amorphous In-Zn oxide (In:Zn = 1:5), O atom (bonded to 4 Zn at 1.88 to 2.01 Å), defect-free, quenched sample 4 by r²SCAN with semicore states (remark: such values missed their lab check; a learned potential made the glass) -> oxygen-17 quadrupolar coupling C_Q 1.19 MHz
amorphous phase of In-Ga-Zn-O with 10:1:1 cation stoichiometry, O atom (bonded to 2 In and 1 Ga at 1.83 to 2.19 Å), quenched structure 7, no defects by LAK on r²SCAN geometries (remark: such values missed their lab check; a learned potential made the glass) -> oxygen-17 quadrupolar coupling C_Q 4.81 MHz
amorphous phase of In-Ga-Zn-O with 1:2:1 cation stoichiometry, O atom (bonded to 2 Ga and 1 Zn; to 2 Ga and 2 Zn without the defect; 2.77 Å from the defect) at interstitial H (charge -1; as H on metal; nearest metals Ga at 1.6 Å, Zn at 2.2 Å, Zn at 2.6 Å, Ga at 3.1 Å and Ga at 3.2 Å) by r²SCAN (remark: such values missed their lab check; a learned potential made the glass; usually not the lowest form at this charge; includes a lasting rearrangement of the glass) -> oxygen-17 quadrupolar coupling C_Q -4.44 MHz, EFG tensor asymmetry 0.65
amorphous Ga-Zn-O with Ga:Zn = 1:1, O atom (bonded to 1 Ga and 2 Zn at 1.79 to 2.01 Å), quenched structure 6, no defects by r²SCAN with semicore states (remark: such values missed their lab check; a learned potential made the glass; the sign means little, as η is near 1) -> oxygen-17 quadrupolar coupling C_Q 4.64 MHz
amorphous In-Ga oxide (In:Ga = 1:5), O atom (of a hydroxyl; neighbours Ga at 1.88 Å (which has 3 O), Ga at 1.90 Å (4 O); H at 1.013 Å; 1.01 Å from the defect) at an O vacancy holding two H (charge +2; as one H on metal and a hydroxyl; the missing O was bonded to 1 In and 2 Ga; nearest metals Ga at 1.8 Å, Ga at 1.9 Å, In at 2.5 Å, Ga at 3.2 Å and Ga at 3.6 Å) by r²SCAN (remark: such values missed their lab check; a learned potential made the glass) -> oxygen-17 quadrupolar coupling C_Q 6.38 MHz, EFG tensor asymmetry 0.31
amorphous In-Zn-O with In:Zn = 2:1, O atom (bonded to 2 In and 1 Zn; 3.72 Å from the defect) at interstitial H (charge -1; as a hydroxyl; nearest metals Zn at 2.5 Å, Zn at 2.6 Å, Zn at 2.6 Å, In at 2.7 Å and In at 2.8 Å) by HSE06 on r²SCAN geometries (remark: such values missed their lab check; a learned potential made the glass; it may ionize in a larger cell; metals trap two of the electrons, and in HSE06 such forms are almost never as stable as charge +1) -> oxygen-17 quadrupolar coupling C_Q 5.22 MHz
amorphous phase of In-Ga-Zn-O with 2:3:1 cation stoichiometry, O atom (bonded to 2 In and 1 Ga; 3.50 Å from the defect) at interstitial H (charge +1; as a hydroxyl; nearest metals Ga at 2.4 Å, Ga at 2.5 Å, Ga at 3.2 Å, Ga at 3.2 Å and In at 3.5 Å) by HSE06 on r²SCAN geometries (remark: such values missed their lab check; a learned potential made the glass; includes a lasting rearrangement of the glass) -> oxygen-17 quadrupolar coupling C_Q 5.91 MHz
amorphous phase of In-Ga-Zn-O with 1:1:4 cation stoichiometry, O atom (bonded to 1 In, 1 Ga and 1 Zn; 3.15 Å from the defect) at an O vacancy (charge 0; the missing O was bonded to 3 Zn; nearest metals Zn at 1.6 Å, Zn at 1.7 Å, Zn at 2.1 Å, Zn at 3.0 Å and Zn at 3.0 Å) by HSE06 on r²SCAN geometries (remark: such values missed their lab check; a learned potential made the glass) -> oxygen-17 quadrupolar coupling C_Q 4.00 MHz
amorphous phase of In-Ga-Zn-O with 5:1:3 cation stoichiometry, O atom (bonded to 3 In and 1 Zn; 3.68 Å from the defect) at an O vacancy holding one H (charge +1; as H on metal; the missing O was bonded to 4 In; nearest metals In at 2.0 Å, In at 2.0 Å, In at 2.3 Å, In at 3.6 Å and In at 3.6 Å) by LAK on r²SCAN geometries (remark: such values missed their lab check; a learned potential made the glass) -> oxygen-17 quadrupolar coupling C_Q 1.26 MHz
amorphous In-Ga-Zn oxide (In:Ga:Zn = 1:4:1), O atom (bonded to 3 Ga at 1.82 to 1.97 Å), defect-free, quenched sample 8 by r²SCAN with semicore states (remark: such values missed their lab check; a learned potential made the glass) -> oxygen-17 quadrupolar coupling C_Q 4.05 MHz
amorphous In-Ga-O with In:Ga = 2:1, O atom (bonded to 3 In; 3.85 Å from the defect) at an O vacancy (charge +2; the missing O was bonded to 3 In; nearest metals In at 1.8 Å, In at 2.1 Å, In at 2.5 Å, In at 3.3 Å and Ga at 3.3 Å) by LAK on r²SCAN geometries (remark: such values missed their lab check; a learned potential made the glass; includes a lasting rearrangement of the glass) -> oxygen-17 quadrupolar coupling C_Q 5.29 MHz
amorphous phase of In-Ga-Zn-O with 3:2:1 cation stoichiometry, O atom (bonded to 2 In, 1 Ga and 1 Zn; to 1 In, 1 Ga and 1 Zn without the defect; 3.53 Å from the defect) at an O vacancy (charge 0; the missing O was bonded to 1 In, 1 Ga and 1 Zn; nearest metals Zn at 1.6 Å, Ga at 1.6 Å, In at 2.2 Å, Ga at 3.2 Å and Ga at 3.7 Å) by HSE06 on r²SCAN geometries (remark: such values missed their lab check; a learned potential made the glass) -> oxygen-17 quadrupolar coupling C_Q -3.57 MHz
amorphous Ga-Zn-O with Ga:Zn = 1:2, O atom (bonded to 4 Zn; 3.09 Å from the defect) at an O vacancy (charge +2; the missing O was bonded to 1 Ga and 2 Zn; nearest metals Zn at 1.9 Å, Ga at 2.2 Å, Zn at 2.6 Å, Ga at 3.2 Å and Ga at 3.9 Å) by r²SCAN (remark: such values missed their lab check; a learned potential made the glass; includes a lasting rearrangement of the glass) -> oxygen-17 quadrupolar coupling C_Q 1.80 MHz, EFG tensor asymmetry 0.71
amorphous Ga-Zn oxide (Ga:Zn = 2:1), O atom (bonded to 2 Ga and 1 Zn; 3.39 Å from the defect) at interstitial H (charge -1; as H on metal; nearest metals Ga at 1.6 Å, Zn at 2.5 Å, Zn at 3.0 Å, Zn at 3.1 Å and Zn at 3.2 Å) by r²SCAN (remark: such values missed their lab check; a learned potential made the glass; usually not the lowest form at this charge) -> oxygen-17 quadrupolar coupling C_Q 4.97 MHz, EFG tensor asymmetry 0.40
amorphous Ga-Zn-O with Ga:Zn = 5:1, O atom (of a hydroxyl; neighbours Ga at 1.84 Å (which has 4 O), Ga at 1.95 Å (5 O); H at 0.977 Å; 0.98 Å from the defect) at interstitial H (charge +1; as a hydroxyl; nearest metals Ga at 2.4 Å, Ga at 2.4 Å, Ga at 2.8 Å, Zn at 2.9 Å and Ga at 3.0 Å) by LAK on r²SCAN geometries (remark: such values missed their lab check; a learned potential made the glass) -> oxygen-17 quadrupolar coupling C_Q 7.30 MHz, EFG tensor asymmetry 0.75
amorphous phase of In-Ga-Zn-O with 1:3:6 cation stoichiometry, O atom (bonded to 4 Zn at 1.93 to 2.00 Å), quenched structure 6, no defects by r²SCAN with semicore states (remark: such values missed their lab check; a learned potential made the glass) -> oxygen-17 quadrupolar coupling C_Q -2.67 MHz
amorphous In-Zn-O with In:Zn = 5:1, O atom (bonded to 4 In; 2.77 Å from the defect) at interstitial H (charge -1; as H on metal; nearest metals In at 1.9 Å, In at 2.0 Å, In at 2.9 Å, In at 3.1 Å and In at 3.3 Å) by HSE06 on r²SCAN geometries (remark: such values missed their lab check; a learned potential made the glass; usually not the lowest form at this charge; includes a lasting rearrangement of the glass) -> oxygen-17 quadrupolar coupling C_Q 2.84 MHz
amorphous phase of In-Ga-Zn-O with 1:3:2 cation stoichiometry, O atom (bonded to 1 In and 3 Zn; 2.80 Å from the defect) at an O vacancy holding two H (charge 0; as two H on metals; the missing O was bonded to 1 Ga and 3 Zn; nearest metals Zn at 1.7 Å, Zn at 2.0 Å, Ga at 2.3 Å, Zn at 2.9 Å and Ga at 3.2 Å) by LAK on r²SCAN geometries (remark: such values missed their lab check; a learned potential made the glass) -> oxygen-17 quadrupolar coupling C_Q -2.87 MHz
amorphous phase of In-Ga-Zn-O with 2:1:3 cation stoichiometry, O atom (bonded to 1 In, 1 Ga and 2 Zn at 1.93 to 2.13 Å), quenched structure 3, no defects by LAK on r²SCAN geometries (remark: such values missed their lab check; a learned potential made the glass) -> oxygen-17 quadrupolar coupling C_Q 1.85 MHz
amorphous phase of In-Ga-Zn-O with 3:1:1 cation stoichiometry, O atom (bonded to 1 In and 2 Ga at 1.88 to 2.17 Å), quenched structure 5, no defects by LAK on r²SCAN geometries (remark: such values missed their lab check; a learned potential made the glass) -> oxygen-17 quadrupolar coupling C_Q 4.93 MHz
amorphous In-Ga-O with In:Ga = 1:2, O atom (bonded to 2 In and 1 Ga at 1.91 to 2.15 Å) (the higher in coupling of 2 such), quenched structure 3, no defects by r²SCAN with semicore states (remark: such values missed their lab check; a learned potential made the glass) -> oxygen-17 quadrupolar coupling C_Q 4.67 MHz
amorphous In-Ga-O with In:Ga = 3:1, O atom (bonded to 4 In at 2.15 to 2.26 Å), quenched structure 5, no defects by LAK on r²SCAN geometries (remark: such values missed their lab check; a learned potential made the glass) -> oxygen-17 quadrupolar coupling C_Q 1.74 MHz
Ga₂O₃ (amorphous), O atom (bonded to 3 Ga at 1.82 to 1.93 Å) (the highest in coupling of 3 such), quenched structure 5, no defects by r²SCAN with semicore states (remark: such values missed their lab check; a learned potential made the glass) -> oxygen-17 quadrupolar coupling C_Q 6.20 MHz
amorphous In-Ga-Zn oxide (In:Ga:Zn = 4:1:1), O atom (bonded to 3 In and 1 Zn at 1.99 to 2.23 Å), defect-free, quenched sample 6 by r²SCAN with semicore states (remark: such values missed their lab check; a learned potential made the glass) -> oxygen-17 quadrupolar coupling C_Q -2.24 MHz
amorphous InGaZnO4 (cooled at 3 K/ps), O atom (bonded to 2 In and 1 Ga at 1.83 to 2.07 Å), defect-free, quenched sample 6 by r²SCAN with semicore states (remark: such values missed their lab check; a learned potential made the glass) -> oxygen-17 quadrupolar coupling C_Q 5.45 MHz
amorphous phase of In-Ga-Zn-O with 3:1:2 cation stoichiometry, O atom (bonded to 1 In and 2 Ga; 3.41 Å from the defect) at interstitial H (charge -1; as H on metal; nearest metals Zn at 1.6 Å, Zn at 1.8 Å, Zn at 3.0 Å, Zn at 3.6 Å and Ga at 3.7 Å) by r²SCAN (remark: such values missed their lab check; a learned potential made the glass; usually not the lowest form at this charge; includes a lasting rearrangement of the glass) -> oxygen-17 quadrupolar coupling C_Q 5.11 MHz, EFG tensor asymmetry 0.80
amorphous In-Zn-O with In:Zn = 1:2, O atom (bonded to 4 Zn; 3.10 Å from the defect) at an O vacancy with one H 3.9 Å away (charge -1; as H on metal; the missing O was bonded to 1 In and 3 Zn; the metals nearest to the vacant site are In at 1.7 Å, Zn at 1.8 Å, In at 2.4 Å, In at 2.5 Å and Zn at 3.2 Å) by r²SCAN (remark: such values missed their lab check; a learned potential made the glass; it may ionize in a larger cell; metals trap two of the electrons, and in HSE06 such forms are almost never as stable as charge +1; includes a lasting rearrangement of the glass) -> oxygen-17 quadrupolar coupling C_Q -3.29 MHz, EFG tensor asymmetry 0.47
amorphous phase of In-Ga-Zn-O with 2:1:2 cation stoichiometry, O atom (bonded to 1 In, 1 Ga and 2 Zn; 3.51 Å from the defect) at an O vacancy (charge +2; the missing O was bonded to 2 In and 1 Zn; nearest metals In at 2.3 Å, Zn at 2.6 Å, Zn at 2.8 Å, In at 2.9 Å and Zn at 3.2 Å) by LAK on r²SCAN geometries (remark: such values missed their lab check; a learned potential made the glass) -> oxygen-17 quadrupolar coupling C_Q 1.02 MHz
amorphous In-Ga-Zn oxide (In:Ga:Zn = 5:1:6), O atom (bonded to 2 In and 2 Zn; 3.99 Å from the defect) at interstitial H (charge -1; as a hydroxyl; nearest metals Ga at 2.4 Å, In at 2.5 Å, Ga at 2.5 Å, Zn at 2.6 Å and Zn at 2.6 Å) by r²SCAN (remark: such values missed their lab check; a learned potential made the glass; it may ionize in a larger cell; metals trap two of the electrons, and in HSE06 such forms are almost never as stable as charge +1; includes a lasting rearrangement of the glass) -> oxygen-17 quadrupolar coupling C_Q 3.56 MHz, EFG tensor asymmetry 0.45
amorphous Ga-Zn-O with Ga:Zn = 1:5, O atom (bonded to 1 Ga and 2 Zn; 2.92 Å from the defect) at interstitial H (charge -1; as a hydroxyl; nearest metals Zn at 2.2 Å, Zn at 2.3 Å, Zn at 2.3 Å, Zn at 2.4 Å and Zn at 2.5 Å) by r²SCAN (remark: such values missed their lab check; a learned potential made the glass; it may ionize in a larger cell; metals trap two of the electrons, and in HSE06 such forms are almost never as stable as charge +1) -> oxygen-17 quadrupolar coupling C_Q 4.91 MHz, EFG tensor asymmetry 0.67
amorphous In-Ga-O with In:Ga = 1:1, O atom (bonded to 3 In at 2.04 to 2.07 Å), quenched structure 5, no defects by LAK on r²SCAN geometries (remark: such values missed their lab check; a learned potential made the glass) -> oxygen-17 quadrupolar coupling C_Q 4.10 MHz